Simulation summary

The (1 0 0) surface plane of ordered Sn₀.₅Ge₀.₅O₂ (space group No. 65) (6.5-Å-thick slab) was studied in MACE-MPA-0 (machine-learned potential), where its surface energy σ equals 0.81 J m-2.